Calculated properties

Q: What does ωB97X-D3(BJ) give for a ligand-exchange intermediate for HfI4(g) + Al(CH3)2Cl(g) → HfClI3(g) + Al(CH3)2I(g) (in the singlet state, with the new bonds and those yet to be cleaved)?
A: The Al-I distance (bond that the reaction forms) is 2.66 Å and the Al-I Mayer bond order (bond that the reaction forms) is 0.55.

Q: What does ωB97X-D3(BJ) give for the product complex of the gas-phase ligand exchange MoI4 + Al(CH3)3 → Mo(CH3)I3 + Al(CH3)2I (triplet)?
A: The Al-I distance (bond that the reaction forms) is 2.60 Å and the Al-I Mayer bond order (bond that the reaction forms) is 0.65.

Q: What does ωB97X-D3(BJ) give for the exchange reaction AlH(CH3)2(g) + AlI3(g) → Al(CH3)2I(g) + AlHI2(g)?
A: The Al-I distance (new bond in the first product) is 2.47 Å, the Al-I Mayer bond order (new bond in the first product) is 1.13, the Hirshfeld charge on the Al in the first product is 0.53 e, the Al-H distance (new bond in the second product) is 1.57 Å, the Al-H Mayer bond order (new bond in the second product) is 0.96 and the Hirshfeld charge on the Al in the second product is 0.41 e.

Task: estimate the ωB97X-D3(BJ) result for gaseous AlI2 (name: aluminium diiodide).
Answer: Al-I distance (center to ligand) 2.462 Å and I-Al-I angle 118 degrees

Q: What does ωB97X-D3(BJ) give for the prereaction complex for the ligand exchange MoO2I2(g) + AlH3(g) → MoH(O)2I(g) + AlH2I(g) (in the singlet electronic state)?
A: The Al-I distance (bond that the reaction forms) is 4.05 Å and the Al-I Mayer bond order (bond that the reaction forms) is 0.00.

Q: What does ωB97X-D3(BJ) give for a ligand-exchange intermediate for TaI5(g) + Al(CH3)2Cl(g) → TaClI4(g) + Al(CH3)2I(g) (in the singlet state, with the new bonds and those yet to be cleaved)?
A: The Al-I distance (bond that the reaction forms) is 2.64 Å and the Al-I Mayer bond order (bond that the reaction forms) is 0.56.

Q: What does ωB97X-D3(BJ) give for the transition state for the gas-phase ligand-exchange reaction SiH2I2 + Al(CH3)3 → SiH2ICH3 + Al(CH3)2I (on the singlet potential energy surface)?
A: The Al-I distance (forming bond) is 2.61 Å and the Al-I Mayer bond order (forming bond) is 0.62.

Q: What does ωB97X-D3(BJ) give for the exchange reaction TaI5(g) + Al(CH3)3(g) → Ta(CH3)I4(g) + Al(CH3)2I(g)?
A: The Al-I distance (new bond in the second product) is 2.47 Å, the Al-I Mayer bond order (new bond in the second product) is 1.13 and the Hirshfeld charge on the Al in the second product is 0.53 e.

Q: What does ωB97X-D3(BJ) give for a ligand-exchange intermediate for MoI4(g) + Al(CH3)2Cl(g) → MoClI3(g) + Al(CH3)2I(g) (triplet state, old and new bonds both present)?
A: The Al-I distance (bond that the reaction forms) is 2.70 Å and the Al-I Mayer bond order (bond that the reaction forms) is 0.45.

Task: estimate the ωB97X-D3(BJ) result for a ligand-exchange intermediate for TiI4(g) + Al(CH3)3(g) → Ti(CH3)I3(g) + Al(CH3)2I(g) (in the singlet state, with the new bonds and those yet to be cleaved).
Answer: Al-I distance (bond that the reaction forms) 2.57 Å and Al-I Mayer bond order (bond that the reaction forms) 0.64

Task: estimate the ωB97X-D3(BJ) result for an intermediate of the gas-phase ligand exchange TiI4 + Al(C2H5)3 → Ti(C2H5)I3 + Al(C2H5)2I (singlet, with both the old and the new bonds).
Answer: Al-I distance (bond that the reaction forms) 2.56 Å and Al-I Mayer bond order (bond that the reaction forms) 0.70